When CaRh₂Al₃ (Cmcm, No. 63) is calculated with r2SCAN, the cell volume per atom is 18.1 Å³/atom.
We ran r2SCAN on CaTeO₃ (P2₁/c, No. 14) and found that its Pugh's ratio B/G is 1.44, its longitudinal wave speed cL is 3.65 km/s, its transverse speed of sound is 2.19 km/s, its Debye sound velocity vD is 2.43 km/s, its θD is 280 K and its minimum lattice thermal conductivity κ_min is 0.67 W/m-K.
We ran r2SCAN on CuCm2(SO4)2(TeO3)2 (P-1) and found that its computed band gap with SOC is 1.73 eV.
When La2ZrNi9 (R-3m) is calculated with r2SCAN, the electronic density of states at the Fermi level N(EF) is 0.75 per eV per atom.
We ran r2SCAN shifted to the HSE06 gap on La₂TeO₅ (P2₁/c, No. 14) and found that its RI (long-wavelength limit) is 2.08, its ε∞ is 4.33, its RI at 589 nm is 2.14, its long-wavelength birefringence is 0.104, its 589 nm birefringence is 0.115 and its Abbe number is 27.
When Ba₃SrCo₄O₁₂ (Pmm2, No. 25) is calculated with r2SCAN+U, the Curie–Weiss temperature is 153 K.
When La₅PTe₄ (I4/mmm, No. 139) is calculated with r2SCAN+rVV10, the ε1 at 633 nm is 3.2 and the imaginary part of the dielectric function at 633 nm is 2.7.
When TaFe₂Pd (P4/mmm, No. 123) is calculated with r2SCAN, the abs(m_spin) on Ta (SOC) is 0.69 μ_B, the abs(m_spin) on Fe (SOC) is 2.16 μ_B and the net spin moment with SOC is 2.92 μB per formula unit.
We ran r2SCAN on Sc5MgGa3 (P63/mcm) and found that its G is 51.8 GPa, its elastic modulus (E) is 126 GPa, its Poisson's ratio (μ) is 0.22, its density is 4.22 g/cm³, its bulk modulus is 74.8 GPa and its universal anisotropic index is 0.14.
When Au₃Bi₅Sb (P31m, No. 157) is calculated with r2SCAN+rVV10, the mean Bader charge on gold atoms is -0.71 e, the mean Bader charge on bismuth atoms is 0.38 e and the mean Bader charge on antimony atoms is 0.25 e.
When YMnGe (Pnma, No. 62) is calculated with r2SCAN, the shortest Mn–Ge bond length is 2.61 angstrom and the shortest Y–Ge bond length is 2.99 angstrom.
When BaSrCaBr₆ (P3̄1c, No. 163) is calculated with r2SCAN+rVV10, the magnitude of the Sr quadrupole coupling constant is 8.73 MHz, the highest nuclear quadrupole resonance frequency of strontium is 1.46 MHz, the electric field gradient Vzz at Ca is 0.036 ×10²¹ V/m², the asymmetry parameter η of the Ca EFG tensor is 0.00, the magnitude of the Ca quadrupole coupling constant is 0.036 MHz and the highest nuclear quadrupole resonance frequency of calcium is 0.008 MHz.
When ScCoNiIn (F4̄3m, No. 216) is calculated with r2SCAN, the enthalpy of formation is -0.37 eV atom⁻¹.
When Ti₂VRh (P4/mmm, No. 123) is calculated with r2SCAN, the absorptive part of the interband relative permittivity at 3 eV is 19 and the absorptive part of the interband relative permittivity at 5 eV is 9.9.
We ran r2SCAN on Bi₂O(PO₄) (C2/c, No. 15) and found that its density is 6.56 g/cm³.
When Ca₈Al₂Bi (Immm, No. 71) is calculated with r2SCAN, the Js is 0.054 T and the spin polarization P at the Fermi energy is 1 %.